First-principles data

- La7Te8 (Fm-3m): r2SCAN+rVV10 net moment 0.0 μB/atom
- tetragonal BaNiGa3 (I4mm): r2SCAN meta-GGA net moment 0.0 μB/atom
- rhombohedral SrAlGeH (R-3m): r2SCAN+rVV10 net moment 0.0 μB/atom
- orthorhombic Pb3Mg4TiO12 (Pbca): r2SCAN+rVV10 net moment 0.0 μB/atom